Simulation summary

[HSE06] BeAg2SnSe4 (space group I-42m), Zn substituting for Be, 1 in 4 (remark: doubtful: it includes the strain energy of another functional's geometry): energy of substitution = 0.01 eV
[SevenNet-l3i5+D3(BJ) (machine-learned potential)] Br6K2LaRb (space group R3, rhombohedral), Y_La defect, on 1 of 4 sublattice sites: energy of substitution = 0.34 eV
[GGA-PBEsol] GeHfO4 (space group C2/c, monoclinic), Pb_Hf defect, on 1 of 4 sublattice sites (remark: doubtful: it relaxed to a cell whose proportions differ from the given one's by over 8%): energy of substitution = 8.77 eV
[HSE06+D3(BJ)] 1T-HfTe2 (space group P-3m1, trigonal), Ca_Hf defect, on 1 of 9 sublattice sites: energy of substitution = 0.46 eV
[PET-MAD-S 1.6 (machine-learned potential)] D019 Ir3W, Pt_Ir defect, on 1 of 18 sublattice sites: energy of substitution = 0.26 eV
[GGA-PBEsol] Al5N3O3 (space group Pmm2, orthorhombic), S_O defect (2-fold site), on 1 of 12 sublattice sites: energy of substitution = 3.17 eV
[GGA-PBEsol] GePd7 (space group Fm-3m, cubic), Sn_Ge defect, on 1 of 4 sublattice sites: energy of substitution = -0.53 eV
[PET-OMat-S (machine-learned potential)] AlGa4N2P3 (space group R3m, rhombohedral), Si_Ga defect (site 3 of 4), on 1 of 12 sublattice sites: energy of substitution = 0.20 eV
[HSE06] CuRh4Sb3Sr2 (space group C222, orthorhombic), Pt_Rh defect (site 1 of 3), on 1 of 12 sublattice sites (remark: doubtful: it includes the strain energy of another functional's geometry): energy of substitution = 0.24 eV
[r²SCAN] wolframite-type GaO4Ta, Bi_Ta defect, on 1 of 8 sublattice sites: energy of substitution = 8.12 eV
[LDA] Bi8Se3 (space group C2/m), Te substituting for Se (6-fold site), 1 in 9 (remark: doubtful: it includes the strain energy of another functional's geometry): energy of substitution = 0.37 eV
[GGA-PBEsol] Hf5N6Ti (space group P-6m2, hexagonal), Zr_Hf defect (site 3 of 3), on 1 of 20 sublattice sites: energy of substitution = -0.05 eV
[GGA-PBEsol] ζ′-Au5Sn, Pb_Au defect (next to 9 Au and 3 Sn), on 1 of 20 sublattice sites (remark: doubtful): energy of substitution = 0.56 eV
[r²SCAN] GePdTi (space group P31m, trigonal), Si_Pd defect, on 1 of 9 sublattice sites: energy of substitution = 1.71 eV
[r²SCAN] HfMoN4Zr2 (space group P3m1, trigonal), Ti_Hf defect, on 1 of 4 sublattice sites (remark: doubtful): energy of substitution = -0.05 eV
[rev-vdW-DF2] NbS (space group P-3m1, trigonal), Pd_Nb defect, on 1 of 18 sublattice sites (remark: doubtful: it includes the strain energy of another functional's geometry): energy of substitution = 1.20 eV
[BEEF-vdW] Nb2PdTe6, Ir_Nb defect in a sheet, on 1 of 6 sublattice sites (remark: doubtful: it includes the strain energy of another functional's geometry): energy of substitution = 1.61 eV
[WC] As3Ca2Mg5N2 (space group I4/mmm, tetragonal), Si_As defect (12-fold site), on 1 of 12 sublattice sites (remark: doubtful: it includes the strain energy of another functional's geometry): energy of substitution = 2.04 eV
[optB88-vdW] InMgPt2 (space group P4/mmm, tetragonal), Fe_Pt defect, on 1 of 16 sublattice sites (remark: doubtful: it includes the strain energy of another functional's geometry): energy of substitution = 1.80 eV
[MS1] MgZrRhAl (space group F-43m), Hg substituting for Al, 1 in 8 (remark: doubtful: it includes the strain energy of another functional's geometry): energy of substitution = 0.94 eV
[SevenNet-l3i5 (machine-learned potential)] double perovskite AlCa2O6Ta, F_O defect (site 1 of 3), on 1 of 24 sublattice sites: energy of substitution = 0.15 eV
[PET-OMat-S (machine-learned potential)] Ag3NO3Se (space group R3c), Sn substituting for N, 1 in 4: energy of substitution = -1.05 eV
[r²SCAN] TaNb2WCo8 (space group P3m1), V substituting for Nb (next to 12 Co, 1 Nb and 3 W), 1 in 6: energy of substitution = 0.30 eV
[WC] AlHfNi (space group P-62m, hexagonal), Ag_Ni defect (6-fold site), on 1 of 9 sublattice sites (remark: doubtful: it includes the strain energy of another functional's geometry): energy of substitution = 1.79 eV